Formula & Space group & System & Functional & Remark & Result \\
\hline
CdP4 & P2_1/c & substitutional germanium on the phosphorus site (Ge_P), crystallographic site 4e, x/a = 0.4, y/b = 0.6, z/c = 0.1 & DD-RSH-CAM & - & transition level above valence band (0/-1) 0.00 eV; transition level below conduction band (0/-1) 0.98 eV \\
As2PtSi3 & P1 & substitutional sulfur on the arsenic site (S_As), site at 0.94 0.56 0.59, multiplicity 1, Wyckoff letter a & DD-RSH-CAM & further charges may be stable & transition level above valence band (+1/0) 0.54 eV; transition level below conduction band (+1/0) 0.00 eV \\
Ge2K2O7Zr & C2/c & zirconium antisite on the potassium site (Zr_K) & hybrid DFT (HSE06) & - & transition level above valence band (+3/+1) 2.76 eV; transition level below conduction band (+3/+1) 3.18 eV; transition level above valence band (+1/-3) 4.70 eV; transition level below conduction band (+1/-3) 1.24 eV \\
CaO21P6Ta2 & C2/m & substitutional lanthanum on the calcium site (La_Ca) & r2SCAN with HSE06 band edges & further charges may be stable & transition level above valence band (+1/0) 3.85 eV; transition level below conduction band (+1/0) 0.96 eV \\
CdGe2P4Zn & I-4 & zinc vacancy (V_Zn) & DD-RSH-CAM & further charges may be stable & transition level above valence band (+2/+1) 0.43 eV; transition level below conduction band (+2/+1) 1.49 eV; transition level above valence band (+1/0) 0.47 eV; transition level below conduction band (+1/0) 1.44 eV; transition level above valence band (0/-2) 0.55 eV; transition level below conduction band (0/-2) 1.37 eV \\
SrBe3O4 & P-62c & interstitial Be & hybrid DFT (HSE06) & - & transition level above valence band (+2/+1) 3.47 eV; transition level below conduction band (+2/+1) 2.26 eV; transition level above valence band (+1/0) 3.90 eV; transition level below conduction band (+1/0) 1.82 eV; transition level above valence band (0/-1) 5.36 eV; transition level below conduction band (0/-1) 0.37 eV \\
Cd2P3SbSn2 & C2 & substitutional oxygen on the antimony site (O_Sb) & hybrid DFT (HSE06) & further charges may be stable & transition level above valence band (+1/-1) 0.76 eV; transition level below conduction band (+1/-1) 0.04 eV \\
diamond cubic Si & Fd-3m & Se on Si's site next to interstitial F & DFT (r2SCAN) & - & transition level above valence band (+1/0) 0.73 eV \\